adsorbed COS on unpassivated Si(100) with a p(2×2) buckled-dimer reconstruction, adsorbed as the whole molecule, 0.85 per square nanometre | RPBE-D3//r2SCAN+rVV10 (remark: the same calculation in r2SCAN+rVV10 missed its lab check; partly dissociated, with a bond stretched by over 18%) | electronic adsorption energy ΔE$_{ads}$, exothermic negative -1.49 eV
interstitial H near the interface of amorphous Al2O3 on β-Ga2O3(-201), 0.0 Å into the β-Ga2O3 from interface 2, bonded to 1 O at charge +1, bonded to 1 Ga at charge -1 | HSE06 (remark: one site in one model; its depth differs with its charge; this method missed its lab check) | (+1/-1) charge transition level above the VBM of β-Ga$_2$O$_3$ 4.04 eV | transition level below conduction band of β-Ga2O3 (+1/-1) 0.15 eV | (+1/-1) charge transition level above the VBM of amorphous Al$_2$O$_3$ 3.33 eV | conduction band minimum of amorphous Al$_2$O$_3$ minus the (+1/-1) charge transition level 2.10 eV
a-Si$_3$N$_4$ surface bearing 4.3 NH$_2$ groups and 4.3 NH groups per nm², reaction [C3H4F3S]* + MoO2Cl2 → Cl* + [C3H4F3S]MoO2Cl at a full inhibitor layer of CF3C2H4SH (bound by CF3C2H4SH + NH2* → C3H4SF3* + NH3; 3.4 per nm²), 1.16 nm² surface unit cell, gas-phase pressure of 10 Pa | transition-state theory on ωB97M-V//r2SCAN+rVV10 (remark: not checked against measurements; its edge-sharing tetrahedra may be unusually reactive; one patch of a glass that a learned potential made; the slab has a lower form; with estimated vibrations) | E$_a$,des of the gaseous product at 400 °C (Arrhenius) 0.91 eV | log10 k in s⁻¹ for the product desorption step at 400 °C 12.4
hydroxylated monoclinic HfO2(-111), with 2.3 terminal OH and 2.3 bridging OH per nm², S atom (in CH3O3S; bonded to 3 O and C) of reacted MeSO3H (split into CH3O3S (on Hf) and H (on O)), coverage 0.76 per nm² | r2SCAN+rVV10 (remark: other products may be lower) | length of the shortest sulfur–oxygen bond 1.44 Å | d$_{max}$(S–O) 1.50 Å | bond distance R(S–C) 1.76 Å | height h above the top non-H atom of the adsorbate-free slab 1.2 Å
M-phase (P21/c) Hf$_{0.5}$Zr$_{0.5}$O$_2$ ($\bar{1}$01) film with 8 layers of metal ions and vacuum on both sides, cations ordered in alternating Hf and Zr planes, 3 H$_2$O per surface, in-plane cell area 35 Å² | r2SCAN+rVV10 (remark: not checked against measurements) | avg. bond length (cation layer no. 1 from the surface, top/bottom avg.) 2.132 Å | avg. bond length (cation layer no. 2 from the surface, top/bottom avg.) 2.126 Å | avg. bond length (cation layer no. 3 from the surface, top/bottom avg.) 2.130 Å | avg. bond length (cation layer no. 4 from the surface, top/bottom avg.) 2.131 Å
α-cristobalite SiO$_2$(101) surface with 4.9 single silanol groups per nm², band of the O-H stretch of OH bonded to Si (2 modes per cell) at the reacting site before the step Hf-O-H* + ZrCl4 → Hf-O-ZrCl3* + HCl (earlier: HfCl4 binds at O-H and loses Cl as HCl, then H2O replaces the grafted group's Cl with OH, releasing HCl (three times)), supercell cross-section 1.6 nm² | rev-vdW-DF2 (remark: not checked against measurements) | out-of-plane IR intensity per cell 7.5 km/mol
zinc blende AlN with Sc on 16.7% of the cation sites, stress-free, one quasi-random Al40Sc8N48 cell | r2SCAN (remark: not checked against measurements) | relative energy with respect to the wurtzite phase 64.1 meV per formula unit
non-crystalline Al$_2$O$_3$ carrying 7.2 fluorine atoms per nm² of surface, surface Al atom (bonded to F and 3 O, and to N of the adsorbate; 1.5 Å below the adsorbate-free surface's top heavy atom) beside intact adsorbed SiMe3(NMe2), adsorbate coverage of 0.90 per nm² | r2SCAN on r2SCAN+rVV10 geometries (remark: one small patch, and a learned potential made the glass; the surface is metastable, as it has a lower form; a bond of the surface opens) | Q$_{Bader}$ of Al (ground state) 2.51 e | Al Bader charge (core-hole state, incl. hole charge) 2.90 e
the reaction Ru(chd)(CO)* → Ru(CO)* + chd* on Ru(10-15), chd: 1,3-cyclohexadiene | optB88-vdW//rev-vdW-DF2 (remark: this method puts whole depositions too far uphill) | energy change of the surface reaction, each species adsorbed on its own -0.36 eV
Ta2C (space group P-3m1), Cu migration by the vacancy mechanism, on Ta's site, paired with a vacancy of Ta | RPBE on r2SCAN geometries (remark: not checked against measurements; activation energies built on it missed their lab check) | activation energy for migration within the (001) plane 3.10 eV | upper bound on the barrier to 3D long-range migration, E$_m$ 3.39 eV | E$_{saddle}$,max (solute hops) − E$_{min}$ (solute–vacancy pair) 2.96 eV
tetragonal tantalum arsenide (TaAs) (space group I4$_1$md, tetragonal), freestanding [100]-oriented nanowire, 1.24 nm in diameter,, 24 atoms per unit cell, composition Ta$_{12}$As$_{12}$ | PBEsol on rescaled r2SCAN geometries (remark: this method missed its lab check on elements' work functions; partly reconstructed from the ideal cut) | WF 4.32 eV
elementary step CH$_2$CCH$_2$* + O* → CH$_2$CCH* + OH* on Mo(321) | optB88-vdW//rev-vdW-DF2 (remark: not checked against measurements) | energy change of the surface reaction, each species adsorbed on its own -0.03 eV